wurtzite-type GaN with magnesium substituted on 8.33% and hafnium on 8.33% of the cation sites (film orientation (0001), +2% biaxial strain, Ga40Mg4Hf4N48 simulation cell, one quasi-random structure) was studied in DFT (LDA) (remark: the same calculation in r2SCAN+rVV10 missed its lab check), where its optical permittivity perpendicular to c equals 5.98 and its optical permittivity along c equals 6.10.
wurtzite-type AlN with calcium substituted on 12.5% and silicon on 12.5% of the cation sites (stress-free, Al36Ca6Si6N48 SQS supercell, one configuration) was studied in DFT-r2SCAN (remark: the same calculation in r2SCAN+rVV10 missed its lab check), where its optical permittivity perpendicular to c equals 4.41 and its optical permittivity along c equals 4.53.
Within DFT-PBEsol, wurtzite-type Al0.75Sc0.25N doped with zinc on 4.17% of the cation sites and oxygen on 4.17% of the anion sites (stress-free, Al34Sc12Zn2N46O2 SQS supercell, one configuration) (remark: the same calculation in r2SCAN+rVV10 missed its lab check) is found to have an optical permittivity perpendicular to c of 5.21 and an optical permittivity along c of 5.46.
Within DFT (LDA), wurtzite-type GaN with zinc substituted on 8.33% and zirconium on 8.33% of the cation sites (film orientation (0001), -2% biaxial strain, Ga40Zn4Zr4N48 simulation cell, one quasi-random structure) (remark: the same calculation in r2SCAN+rVV10 missed its lab check) is found to have an optical permittivity perpendicular to c of 6.01 and an optical permittivity along c of 6.40.
wurtzite-type AlN with lutetium substituted on 8.33% of the cation sites (film orientation (0001), -3% biaxial strain, Al44Lu4N48 simulation cell, one quasi-random structure) was studied in DFT (LDA) (remark: the same calculation in r2SCAN+rVV10 missed its lab check), where its optical permittivity perpendicular to c equals 4.69 and its optical permittivity along c equals 4.94.
Within DFT-r2SCAN, wurtzite-type AlN with neodymium substituted on 16.7% of the cation sites (stress-free, Al40Nd8N48 SQS supercell, one configuration) (remark: the same calculation in r2SCAN+rVV10 missed its lab check) is found to have an optical permittivity perpendicular to c of 5.00 and an optical permittivity along c of 5.10.
Within DFT-r2SCAN, wurtzite Al0.75Sc0.25N with Ca on 2.08% of the cation sites and O on 2.08% of the anion sites (stress-free, one quasi-random Al35Sc12CaN47O cell) (remark: the same calculation in r2SCAN+rVV10 missed its lab check) is found to have an optical permittivity perpendicular to c of 4.78 and an optical permittivity along c of 4.96.
wurtzite-type GaN with magnesium substituted on 8.33% and silicon on 8.33% of the cation sites (film orientation (0001), 0% biaxial strain, Ga40Mg4Si4N48 simulation cell, one quasi-random structure) was studied in r2SCAN+rVV10 (remark: this method missed its lab check), where its optical permittivity perpendicular to c equals 5.21 and its optical permittivity along c equals 5.37.
Within DFT-PBEsol, wurtzite AlN with Zn on 8.33% of the cation sites and Si on 8.33% of the cation sites ((0001) film at +3% biaxial strain, one quasi-random Al40Zn4Si4N48 cell) (remark: the same calculation in r2SCAN+rVV10 missed its lab check) is found to have an optical permittivity perpendicular to c of 4.81 and an optical permittivity along c of 5.01.
wurtzite Ga0.75Sc0.25N with O on 6.25% of the anion sites and compensating vacancies on 2.08% of the cation sites (stress-free, one quasi-random Ga35Sc12N45O3 cell) was studied in DFT-HSE06 (remark: the same calculation in r2SCAN+rVV10 missed its lab check), where its optical permittivity perpendicular to c equals 5.16 and its optical permittivity along c equals 5.27.
Within DFT (LDA), wurtzite-type AlN with boron substituted on 6.25% of the cation sites (stress-free, Al45B3N48 SQS supercell, one configuration) (remark: the same calculation in r2SCAN+rVV10 missed its lab check) is found to have an optical permittivity perpendicular to c of 4.51 and an optical permittivity along c of 4.73.
Within DFT-PBEsol, wurtzite-type AlN with boron substituted on 4.17% of the cation sites (film orientation (0001), -3% biaxial strain, Al46B2N48 simulation cell, one quasi-random structure) (remark: the same calculation in r2SCAN+rVV10 missed its lab check) is found to have an optical permittivity perpendicular to c of 4.51 and an optical permittivity along c of 4.82.
Within r2SCAN+rVV10, wurtzite-type ZnO with magnesium substituted on 50% of the cation sites (film orientation (0001), -1% biaxial strain, Zn24Mg24O48 simulation cell, one quasi-random structure) (remark: this method missed its lab check) is found to have an optical permittivity perpendicular to c of 3.39 and an optical permittivity along c of 3.48.
wurtzite Al0.75Sc0.25N with Gd on 8.33% of the cation sites (stress-free, one quasi-random Al32Sc12Gd4N48 cell) was studied in DFT-r2SCAN (remark: the same calculation in r2SCAN+rVV10 missed its lab check), where its optical permittivity perpendicular to c equals 5.08 and its optical permittivity along c equals 5.26.
wurtzite-type ZnO with magnesium substituted on 66.7% of the cation sites (film orientation (0001), -2% biaxial strain, Mg32Zn16O48 simulation cell, one quasi-random structure) was studied in DFT-r2SCAN (remark: the same calculation in r2SCAN+rVV10 missed its lab check), where its optical permittivity perpendicular to c equals 3.15 and its optical permittivity along c equals 3.24.
indium-doped wurtzite AlN, 16.7% of cation sites, column-ordered along the c direction (Al40In8N48 cell at its equilibrium lattice parameters) was studied in DFT-PBEsol (remark: the same calculation in r2SCAN+rVV10 missed its lab check), where its optical permittivity perpendicular to c equals 4.99 and its optical permittivity along c equals 5.22.
Within r2SCAN+rVV10, wurtzite Al0.83Sc0.17N with compensating vacancies on 4.17% of the cation sites and compensating vacancies on 4.17% of the N sites (stress-free, one quasi-random Al38Sc8N46 cell) (remark: this method missed its lab check) is found to have an optical permittivity perpendicular to c of 4.75 and an optical permittivity along c of 4.88.
wurtzite AlN with 41.7% Sc on the cation sublattice, the Sc atoms filling neighboring basal planes in turn (Al28Sc20N48 cell at its equilibrium lattice parameters) was studied in DFT-HSE06 (remark: the same calculation in r2SCAN+rVV10 missed its lab check), where its optical permittivity perpendicular to c equals 4.93 and its optical permittivity along c equals 4.94.
Within r2SCAN+rVV10, wurtzite-type AlN with zinc substituted on 16.7% and zirconium on 16.7% of the cation sites (stress-free, Al32Zn8Zr8N48 SQS supercell, one configuration) (remark: this method missed its lab check) is found to have an optical permittivity perpendicular to c of 5.24 and an optical permittivity along c of 5.43.
Within r2SCAN+rVV10, wurtzite-structure Al0.75Sc0.25N with 12.5% cation-site occupancy by hafnium and 4.17% charge-compensating metal-site vacancies (stress-free, Al28Sc12Hf6N48 SQS supercell, one configuration) (remark: this method missed its lab check) is found to have an optical permittivity perpendicular to c of 5.19 and an optical permittivity along c of 5.49.
wurtzite-type AlN with calcium substituted on 4.17% and titanium on 4.17% of the cation sites (stress-free, Al44Ca2Ti2N48 SQS supercell, one configuration) was studied in r2SCAN+rVV10 (remark: this method missed its lab check), where its optical permittivity perpendicular to c equals 4.43 and its optical permittivity along c equals 4.65.
Within DFT-HSE06, wurtzite-type GaN with zinc substituted on 4.17% and tin on 4.17% of the cation sites (stress-free, Ga44Zn2Sn2N48 SQS supercell, one configuration) (remark: the same calculation in r2SCAN+rVV10 missed its lab check) is found to have an optical permittivity perpendicular to c of 5.18 and an optical permittivity along c of 5.32.
wurtzite-type Al0.67Sc0.33N with boron substituted on 16.7% of the cation sites (film orientation (0001), -1% biaxial strain, Al24Sc16B8N48 simulation cell, one quasi-random structure) was studied in r2SCAN+rVV10 (remark: this method missed its lab check), where its optical permittivity perpendicular to c equals 5.30 and its optical permittivity along c equals 5.38.
wurtzite AlN with Er on 16.7% of the cation sites (stress-free, one quasi-random Al40Er8N48 cell) was studied in DFT-r2SCAN (remark: the same calculation in r2SCAN+rVV10 missed its lab check), where its optical permittivity perpendicular to c equals 4.67 and its optical permittivity along c equals 4.83.